Simulation summary

(100)-oriented monoclinic CaZnAs surface (space group C2/m), 9.8 Å thick film
functional: r²SCAN
mean distance to the nearest neighbour: 2.668 Å
distance between the film's outermost nuclei: 7.770 Å
shortest distance between two atoms: 2.502 Å

(110)-oriented tetragonal ordered PbS0.6Se0.4 surface (space group I4/mmm), 6.0 Å thick film
functional: HSE06
mean distance to the nearest neighbour: 2.700 Å
distance between the film's outermost nuclei: 2.835 Å
shortest distance between two atoms: 2.645 Å

V3Fe2 (space group P4/mmm), (110) surface, 6.1 Å film
functional: PBEsol
mean distance to the nearest neighbour: 2.391 Å
distance between the film's outermost nuclei: 4.207 Å
shortest distance between two atoms: 2.288 Å

K3Cl2I (space group P-3m1), (11-20) surface, 4.6 Å film
functional: HSE06
mean distance to the nearest neighbour: 3.055 Å
distance between the film's outermost nuclei: 3.080 Å
shortest distance between two atoms: 2.985 Å

(11-20)-oriented trigonal RhCu3Al6 surface (space group P3m1), 6.2 Å thick film
functional: r²SCAN
mean distance to the nearest neighbour: 2.458 Å
distance between the film's outermost nuclei: 4.295 Å
shortest distance between two atoms: 2.394 Å

(100)-oriented monoclinic IrCo7Ni2 surface (space group C2/m), 18.7 Å thick film
functional: PBEsol
mean distance to the nearest neighbour: 2.418 Å
distance between the film's outermost nuclei: 17.31 Å
shortest distance between two atoms: 2.369 Å

(110)-oriented monoclinic BaGaTaO5 surface (space group C2/c), 10.7 Å thick film
functional: HSE06
mean distance to the nearest neighbour: 1.941 Å
distance between the film's outermost nuclei: 8.905 Å
shortest distance between two atoms: 1.811 Å

(110)-oriented tetragonal Co4ZnAl5 surface (space group P4/mmm), 8.0 Å thick film
functional: r²SCAN
mean distance to the nearest neighbour: 2.425 Å
distance between the film's outermost nuclei: 6.434 Å
shortest distance between two atoms: 2.338 Å

(100)-oriented tetragonal TiAl3N4 surface (space group I4/mmm), 8.2 Å thick film
functional: r²SCAN
mean distance to the nearest neighbour: 2.001 Å
distance between the film's outermost nuclei: 6.298 Å
shortest distance between two atoms: 1.975 Å

(110)-oriented tetragonal Cu8Ge surface (space group I4/mmm), 10.7 Å thick film
functional: r²SCAN
mean distance to the nearest neighbour: 2.491 Å
distance between the film's outermost nuclei: 8.864 Å
shortest distance between two atoms: 2.469 Å

(110)-oriented cubic RuCoGaGe surface (space group F-43m), 8.3 Å thick film
functional: r²SCAN
mean distance to the nearest neighbour: 2.461 Å
distance between the film's outermost nuclei: 6.706 Å
shortest distance between two atoms: 2.385 Å

(11-20)-oriented hexagonal Au3Ag2In surface (space group P-6m2), 8.9 Å thick film
functional: r²SCAN
mean distance to the nearest neighbour: 2.803 Å
distance between the film's outermost nuclei: 8.547 Å
shortest distance between two atoms: 2.766 Å

NbMo8 (space group I4/mmm), (110) surface, 6.7 Å film
functional: r²SCAN
mean distance to the nearest neighbour: 2.685 Å
distance between the film's outermost nuclei: 4.380 Å
shortest distance between two atoms: 2.677 Å

MoZn3 (space group Pm-3m), (111) surface, 4.4 Å film
functional: r²SCAN
mean distance to the nearest neighbour: 2.536 Å
distance between the film's outermost nuclei: 2.700 Å
shortest distance between two atoms: 2.526 Å

(101)-oriented tetragonal Ca3Mg4 surface (space group I4/mmm), 7.4 Å thick film
functional: r²SCAN
mean distance to the nearest neighbour: 3.221 Å
distance between the film's outermost nuclei: 6.131 Å
shortest distance between two atoms: 3.047 Å

V3Ru (space group Fm-3m), (110) surface, 4.2 Å film
functional: r²SCAN
mean distance to the nearest neighbour: 2.427 Å
distance between the film's outermost nuclei: 2.049 Å
shortest distance between two atoms: 2.416 Å